Simulation summary

When Sn5Ge5Si6 (space group Cm) (+0.75% biaxial strain in the (001) plane) is calculated with DFT-PBEsol, the energy relative to the unstrained cell is 0.987 meV/atom and the mean in-plane stress, positive in tension is 0.895 GPa.